Crystal & System & Method & Remark & Smallest-magnitude principal value of the ²⁹Si hyperfine tensor [MHz] & ²⁹Si hyperfine parameter A$_{2}$ (principal values ordered by magnitude) [MHz] & Largest-magnitude principal value of the ²⁹Si hyperfine tensor [MHz] \\
\hline
4H-silicon carbide & phosphorus-carbon pair (P$_\text{Si}$–C$_\text{Si}$), 4H polytype, charge 0, spin 1/2, on the quasi-cubic site of Si and the quasi-cubic site of Si, about C1 symmetry, nucleus: Si with 4 C at 1.88 to 1.89 Å, 2.67 Å from the atom with the most spin & hybrid DFT (HSE06) & this charge is never the stable one; the isotropic part lacks core polarization & -61.7 & -62.9 & -72.1 \\